{"compound": "bixbyite In2O3", "space_group": "Ia-3, No. 206", "method": "DD-r2SCANH with spin-orbit coupling", "calculated E_gap [eV]": 3.56, "lab value": "band gap 2.62 eV (single crystal, indirect forbidden, optical absorption)"}
{"compound": "ZnGaAsS", "space_group": "R3m, No. 160", "method": "DD-RSH-CAM with spin-orbit coupling", "calculated E_gap [eV]": 2.14}
{"compound": "Cu2ZnGe5P8", "space_group": "C2, No. 5", "method": "hybrid DFT (HSE06)", "calculated E_gap [eV]": 0.56}
{"compound": "MnSnGeO6", "space_group": "Pna21, No. 33", "method": "r2SCAN+U", "calculated E_gap [eV]": 2.04}
{"compound": "Zr4N3Cl2", "space_group": "P-3m1", "method": "DFT (LDA)", "calculated E_gap [eV]": 0.00}
{"compound": "Li2BeSiO4", "space_group": "I-4", "method": "hybrid DFT (HSE06)", "calculated E_gap [eV]": 8.22}
{"compound": "ThTe2", "space_group": "R-3m", "method": "HSE06+D3", "calculated E_gap [eV]": 1.22}
{"compound": "ZnPt3O7", "space_group": "Pmn21, No. 31", "method": "r2SCAN+U", "calculated E_gap [eV]": 0.90}
{"compound": "BaSrZnGe", "space_group": "F-43m, No. 216", "method": "hybrid DFT (HSE06)", "calculated E_gap [eV]": 0.00}
{"compound": "Sr6TeO6F6", "space_group": "R-3, No. 148", "method": "DFT (r2SCAN)", "calculated E_gap [eV]": 3.82}
{"compound": "KMn4O8", "space_group": "Cm", "method": "hybrid DFT (HSE06)", "calculated E_gap [eV]": 1.94}
{"compound": "KMgBr3", "space_group": "R-3, No. 148", "method": "hybrid DFT (HSE06)", "calculated E_gap [eV]": 5.56}
{"compound": "Zn2SnAs2I2", "space_group": "P-4m2, No. 115", "method": "hybrid DFT (HSE06)", "calculated E_gap [eV]": 1.70}
{"compound": "ZrMo6S8", "space_group": "P-1, No. 2", "method": "hybrid DFT (HSE06)", "calculated E_gap [eV]": 0.87}
{"compound": "CuBe2BS4", "space_group": "I-4", "method": "hybrid DFT (HSE06)", "calculated E_gap [eV]": 3.05}
{"compound": "Bi2MnTiO6", "space_group": "Pm", "method": "r2SCAN+U", "calculated E_gap [eV]": 1.59}
{"compound": "FeSeS", "space_group": "Pmn21", "method": "r2SCAN+rVV10", "calculated E_gap [eV]": 1.01}
{"compound": "Sc2AlSi2", "space_group": "P4/mbm", "method": "DFT (PBEsol)", "calculated E_gap [eV]": 0.00}
{"compound": "TlHoTe2", "space_group": "R-3m, No. 166", "method": "hybrid DFT (HSE06)", "remark": "4f levels left out", "calculated E_gap [eV]": 0.99}
{"compound": "CsRbTlAsTe3", "space_group": "P213, No. 198", "method": "hybrid DFT (HSE06)", "calculated E_gap [eV]": 1.94}
{"compound": "Lu2Y2C3", "space_group": "I213", "method": "DFT (r2SCAN)", "calculated E_gap [eV]": 0.83}
{"compound": "AlRhO3", "space_group": "P63/mmc, No. 194", "method": "hybrid DFT (HSE06)", "calculated E_gap [eV]": 3.76}
{"compound": "CuAlTeSe", "space_group": "I212121, No. 24", "method": "DD-r2SCANH with spin-orbit coupling", "calculated E_gap [eV]": 1.91}
{"compound": "ScAlO3", "space_group": "Pna21, No. 33", "method": "DFT (r2SCAN)", "calculated E_gap [eV]": 5.10}